Computed values

Formula; Symmetry; System; expt.; Theory; Result
VCoSi; F-43m; (110) surface, 11.5 Å film; -; GGA-PBE; surface energy per unit area 2.68 J m⁻²
4H-Cu; P63/mmc; (0001) surface, 4.2 Å film; Cu (Fm-3m): work function = 4.6 eV (approximate value); PBE+D3; work function Φ 4.78 eV